First-principles data

| Crystal | Symmetry | System | Method | Remark | Excess energy over the bulk crystal (0 K) [eV/atom] | Excess energy per nominal surface area (0 K) [J/m²] |
|---|---|---|---|---|---|---|
| Re | P63/mmc | free-standing 1.34 nm thick (0001) film, 6 atomic layers | PBEsol on rescaled r2SCAN geometries | not checked against measurements | 0.402 | 2.95 |